* glassy Hf–O (33.3 at.% Hf and 66.7 at.% O), Ru(Hf) center: HSE06 (remark: this method missed its lab check; a learned potential made the glass) standard deviation over sites of the vertical charge transition level above the VBM, charge -2 to -1 0.36 eV